DFT results

## otherwise bare Si(001)-(2×1) strained +1.5% in plane, reaction SiH2* → SiH* + H* (decomposition of an adsorbed fragment; the group's H moves to a surface Si atom that is bonded to its site) bridging neighbouring atoms of two dimers in one row (Si and Si), in-plane supercell area 2.44 nm²
r²SCAN+rVV10 results
remark: a bare dimer is flat rather than buckled in some state; on this stretched face a flat dimer may be lower
H-Si distance at the transition state (a bond that the reaction forms): 1.71 Å
Si-H distance at the transition state (a bond that the reaction breaks): 1.82 Å
lower bound on the transition state's imaginary frequency: 668 cm-1